Simulation summary

The reaction OH* + BuSH → SBu* + H2O (BuSH = butanethiol) on a-Ta2O5 with a surface OH coverage of 4.7 per nm² (1.27 nm² surface unit cell, gas-phase pressure of 10 Pa) was studied in transition-state theory on HSE06-D3(BJ)//r²SCAN+rVV10 (remark: r2SCAN+rVV10 missed its lab check on sticking probabilities; a lower path may exist; one patch of a glass that a learned potential made; the slab has a lower form), where its base-10 logarithm of the per-site net rate in s⁻¹ at 150 °C, assuming no competing reactions equals 0.0, its base-10 logarithm of the per-site net rate in s⁻¹ at 250 °C, assuming no competing reactions equals 0.7, its base-10 logarithm of the per-site net rate in s⁻¹ at 350 °C, assuming no competing reactions equals 0.3 and its base-10 logarithm of the per-site net rate in s⁻¹ at 450 °C, assuming no competing reactions equals 0.0. Within HSE06 (relaxed in HSE06), a-Ga2O3 containing one V_O (180-atom model no. 6, E_F = E_CBM, chemical potential from ½O2) (remark: a learned potential made the glass; not checked against measurements) is found to have a defect formation energy at the lowest-energy site, q = 0 of 2.94 eV. The jump of one matrix rhodium atom into an adjacent vacant rhodium site in rhodium silicide (RhSi) (space group Pnma) (jump vector (-0.5, 0, -0.1) in fractional coordinates, jump length 2.84 Å) was studied in RPBE + a wind-force scattering model (remark: the same calculation in r2SCAN missed its lab check; may be far off, as the crystal has few carriers; the calculated sign isn't robust; its sign is often wrong in transition metals), where its K (= Z*_w·ρ, j ∥ jump direction, negative along the electron flow) equals 19 μΩ-cm. Within DFT-r2SCAN, an O atom (bonded to 1 In, 1 Ga and 1 Zn; 1.96 Å from the defect) at an O vacancy holding two H (charge +2; as one H on metal and a hydroxyl; the missing O was bonded to 2 In, 1 Ga and 1 Zn; nearest metals Ga at 1.7 Å, Zn at 2.0 Å, In at 2.6 Å, In at 2.9 Å and Ga at 3.1 Å) in amorphous InGaZnO4 with a low mass density of 5.53 g cm⁻³ (remark: such values missed their lab check; a learned potential made the glass) is found to have a ¹⁷O quadrupolar coupling constant C_Q of -4.55 MHz and an asymmetry parameter η of the electric field gradient tensor of 0.83.